Crystal & Symmetry & System & Theory & Remark & Result \\
\hline
α-Al$_{2}$O$_{3}$ & - & S$_\text{O}$ center, M$_{tot}$ = 0 μ_B at q = +2, M$_{tot}$ = 1 μ_B at q = +1 & HSE06 & one charge is never the lowest (negative U) & generalised configuration coordinate offset ΔQ between the +2 and +1 charge states 3.95 amu^½ Å; peak atomic displacement for the +2/+1 charge-state pair 0.63 Å \\
amorphous InGaZnO4 & - & 96 O atoms, defect-free, quenched sample 6 & r2SCAN & not checked against measurements; a learned potential made the glass & mean deviation of the initial-state 1s binding energy from the all-oxygen average for the 7 oxygen atoms bonded to 1 In, 2 Ga and 1 Zn 0.46 eV; mean deviation of the initial-state 1s binding energy from the all-oxygen average for the 7 oxygen atoms bonded to 1 In, 1 Ga and 1 Zn -0.28 eV; mean deviation of the initial-state 1s binding energy from the all-oxygen average for the 11 oxygen atoms bonded to 1 In, 1 Ga and 2 Zn 0.06 eV \\
Pca2_1 ZrO$_{2}$:(Al,Sc) with 3.12% Al and 3.12% Sc on the cation sublattice and 1.56% charge-compensating V_O on the O sublattice & - & unstressed, disorder represented by a single Zr$_{30}$AlScO$_{63}$ quasirandom cell & r2SCAN+rVV10 & not checked against measurements & isotropic aggregate bulk modulus, (K$_{V}$ + K$_{R}$)/2 196 GPa; Hill average of the shear modulus, μ$_{H}$ 90 GPa \\
o-HfO$_{2}$ & Pca2$_{1}$, orthorhombic & C$_\text{O}$–V$_\text{O}$ complex, at the energy minimum of the migration path & r2SCAN & a rival form or path lies close; not checked against measurements & relaxation volume at charge -2, Fermi level at the top of the valence band 5.8 Å^3; V$_{rel}$ (q = -2, E$_{F}$ = CBM) 2.3 Å^3 \\
peroxy linkage formed by self-trapped holes (charge state +2) in an amorphous oxide of In and Ga in the atomic ratio 1:1 & - & localized within a few Å of an O site at the valence band maximum, originally coordinated by one Ga (1.85 Å) and two In (2.02, 2.22 Å) & HSE06 (relaxed in HSE06) & a learned potential made the glass; not checked against measurements, and a related check on crystals missed; one site in one model & effective U parameter (correlation energy) -1.16 eV \\
bare Mo(110) slab & - & C atom (bonded to 3 H and N; 2.8 Å above the adsorbate-free surface's top heavy atom; one of 4 alike) of intact adsorbed Sn(NMe2)4, surface coverage 0.89 nm⁻² & r2SCAN ΔSCF on r2SCAN+rVV10 geometries & not checked against measurements; at best metastable, as a reacted form is lower & C 1s binding energy shift with respect to C bound to 3 H and one N in gas-phase TDMASn after adding the work function of the adsorbate-free surface -1.01 eV; C 1s core-level shift excluding final-state screening (vs. C coordinated to 3 H and one N in Sn(NMe2)4 gas, adsorbate-free substrate work function added) 1.49 eV; final-state (screening) part of the C 1s shift (relative to C bonded to 3 H and N in gaseous Sn(NMe2)4, after adding the adsorbate-free surface's work function) -2.50 eV \\
Hf$_{0.5}$Zr$_{0.5}$O$_{2}$/SiO$_{2}$ gate stack on Si(001) & - & Si atom (bonded to 4 Si at 2.35 to 2.37 Å; 7.2 Å into the Si from the Si/SiO2 interface at the channel's upper face) in a stack & PBEsol ΔSCF on HSE06 geometries & atoms' shifts narrowly missed their lab check; one small model of the interface; the frozen core made Si's shifts 12% too large in test molecules & E$_{B}$ − ⟨E$_{B}$⟩ for Si 2p (average taken inside the Si layer) 0.00 eV; initial-state shift ΔE$_{B}$ of the Si 2p level relative to its mean in the interior of the silicon 0.00 eV; final-state contribution to the Si 2p core-level shift relative to the mean line inside the silicon 0.00 eV \\
gaseous BH3 & - & name: borane & ωB97M-V//ωB97X-D3(BJ) & - & vertical ionization potential 13.18 eV; AIE 11.87 eV \\
a 5-atom Co cluster on Ta(110) & - & lowest flat-lying form & r2SCAN+rVV10 & its magnetic state differs between methods & r$_{min}$(Co-Co) within the cluster 2.52 Å; shortest distance to a surface Ta atom 2.39 Å; net Bader charge of the cluster -2.22 e; sum of the Hirshfeld spin moments of the cluster atoms 8.6 μB; cluster–substrate binding energy excluding the relaxation of the detached cluster (positive = bound) 15.99 eV \\
cluster of 3 Ni atoms on Si(111) with each top Si atom bonded to one CH$_{3}$ & - & lowest-energy isomer identified, without surface reaction & rev-vdW-DF2 & the same calculation in r2SCAN+rVV10 missed its lab check; an atom lies within the surface; may include a change of the surface itself; the flat form isn't level & dissociation energy for loss of one atom as an isolated adatom 1.91 eV \\
dissociative ionization of gaseous TaF$_{2}$(NH$_{2}$) by electron impact to give TaF$_{2}$ + NH$_{2}$⁺ + 2 e⁻ & - & - & PBE0-D3(BJ)//ωB97X-D3(BJ) & not checked against measurements; a ground state's spin is unsure & thermochemical threshold at 0 K 15.41 eV \\
ZrO$_{2}$ (polar orthorhombic, No. 29) doped with Lu and Ta on 12.5% and 12.5% of the cation sites respectively & - & unstressed, disorder represented by a single Zr$_{24}$Lu$_{4}$Ta$_{4}$O$_{64}$ quasirandom cell & LDA & not checked against measurements & orientationally averaged ε$_{∞}$ 5.50 \\